| Crystal | System | Functional | Remark | log10 of the desorption rate constant of the gaseous product in s⁻¹ at 250 °C |
|---|---|---|---|---|
| SiO₂(101) (α-cristobalite, 4.9 Si-H/nm²) | reaction Si-H* + BuSH → Si-SBu* + H2 (BuSH = butanethiol), 1.63 nm² slab cell, gas phase at 10 Pa | transition-state theory on ωB97M-V//r2SCAN+rVV10 | not checked against measurements | 11.2 |